Q: What does PBEsol give for orthorhombic Cd3SSeTe in No. 44 (remark: doubtful: it relaxed to a cell whose proportions differ from the given one's by over 8%)?
A: The electron band mass is 0.06 m0.

Task: estimate the PBEsol result for monoclinic ordered Mg2Sn0.5Ge0.5O4 in No. 8.
Answer: electron band mass 0.31 m0